First-principles data

According to DFT-r2SCAN, ScCu2Zn [Fm-3m] (on the lattice of ScAu2Zn) has an average nearest-neighbor distance ⟨dNN⟩ of 2.826 Å and an average distance from the Cu site to its 8 nearest neighbors of 2.826 Å.
According to TM, Au3La4Ge [Pmm2] has a N(E) within ~0.4 eV of EF of 0.931 states/eV per atom.
According to HSE06+D3, Zn2OCl2 [P-3m1] has a density of 4.469 g cm⁻³, an average nearest-neighbor distance ⟨dNN⟩ of 2.303 Å, an a of 3.313 Å, a c lattice constant of 8.510 Å and an average distance from the O site to its 6 nearest neighbors of 2.244 Å.
According to r2SCAN+D3(BJ), PtTiTe3S [P3m1] has a net magnetic moment μ of 0.03 μB/atom.
According to BEEF-vdW, SnGe2 [P-3m1] (biaxially strained by +1% in the (0001) plane) has a N(E) within ~0.2 eV of EF of 0.082 states/eV per atom, an E(ε) − E(0) of 1.626 meV per atom and a mean in-plane normal stress in the tension-positive convention of 1.006 GPa.
At the DFT-PBEsol level, SnZrTiC [P-6m2] shows a lowest ω_opt(Γ) (< 0 if imaginary) of 68.74 cm^-1, a basal-plane ρe-ph at 300 K of 13.87 uOhm cm, an e-ph resistivity at 300 K (I ∥ c) of 44.28 uOhm cm, an electron-phonon coupling constant λ of 0.310 and an electronic mean free path ℓ at 300 K of 8.801 nm.
According to DFT-PBEsol, RuMn4Ta [F-43m] (biaxially strained by +2% in the (111) plane) (remark: without LO-TO splitting) has a highest optical phonon frequency at Γ of 293 cm^-1.
According to DFT (LDA), GeSn2S5Se [P3m1] has a calculated band-gap energy of 0.28 eV.
At the SevenNet-0 (machine-learned potential) level, nickel monoboride [Pnma] (remark: without LO-TO splitting) shows a highest optical phonon frequency at Γ of 682 cm^-1.
At the DFT-HSE06 level, BiEu2Sb2 [Immm] shows a mean atomic volume of 32.4 Å^3/atom.
According to DFT-HSE06, GaAlBaTe4 [P-42m] has a calculated band-gap energy of 1.73 eV.
According to DFT-PBEsol, ordered HfTe0.5Se1.5 [Cm] has a calculated band-gap energy of 0.00 eV.
At the DFT-HSE06 level, AuIrSc4 [P4/mmm] (cell parameters taken from Ti4IrAu) shows a net magnetic moment μ of 0.56 μB/atom.
At the DFT-HSE06 level, Au8NiMnSc2 [I4/mmm] shows a calculated band-gap energy of 0.00 eV.
At the DFT (LDA) level, tin(IV) fluoride [I-43m] shows a lowest ω_opt(Γ) (< 0 if imaginary) of -122.9 cm^-1.
At the DFT-r2SCAN level, Au2MgSr [P4/mmm] shows a density of 9.321 g cm⁻³, an average nearest-neighbor distance ⟨dNN⟩ of 2.978 Å, an a of 3.567 Å, a c lattice constant of 7.085 Å and an average distance from the Sr site to its 14 nearest neighbors of 3.405 Å.